First-principles data

SG4 gives Sb<sub>Se</sub> in chalcopyrite copper indium diselenide (1 in 16) (remark: doubtful: it includes the strain energy of another functional's geometry) an energy of substitution of 1.38 eV.
LDA gives Cd substituting for Y in perovskite YGaO3 in Pnma (1 in 8) (remark: doubtful: it includes the strain energy of another functional's geometry) an energy of substitution of 8.66 eV.
PBEsol gives Cl<sub>O</sub> (site 1 of 4) in mullite-type Bi<sub>2</sub>Fe<sub>4</sub>O<sub>9</sub> (1 in 18) (remark: not the ground state; doubtful) an energy of substitution of 0.98 eV.
SevenNet-l3i5 (machine-learned potential) gives gold-site arsenic in AuPd3Te8 in C2/m, no. 12 (1 in 4) an energy of substitution of 0.27 eV.
PBEsol gives Sb substituting for Al in AgAlS2 in P3m1 (1 in 9) an energy of substitution of 2.51 eV.
r2SCAN+SOC gives Nb<sub>W</sub> in TaWGeSi<sub>3</sub> in P4mm, #99 (1 in 4) an energy of substitution of -0.75 eV.
LDA predicts that Pd substituting for Si in 1T-SiTe2 in P-3m1 (1 in 9) (remark: doubtful: it includes the strain energy of another functional's geometry) has an energy of substitution of -1.11 eV.
PET-OMat-S (machine-learned potential) predicts that Pb substituting for Pd (site 1 of 2) in D022 VPd3 in I4/mmm (1 in 24) has an energy of substitution of 0.82 eV.